## Li2TeI6, neutral Li vacancy in a sheet, 63-atom cell
DFT (PBEsol) results
height between the outermost atoms: 3.413 Å
mean outward shift of the defect site's first shell of neighbours: 0.025 Å
largest shift of a host atom: 0.048 Å

## Ag$_{2}$PdF$_{4}$, (010) film, about 9 Å thick (on the ordered crystal's own axes), with H for the outermost F
DFT (PBEsol) results
height between the outermost atoms: 7.601 Å
distance from a replaced site to the nearest atom of the rest of the film: 1.582 Å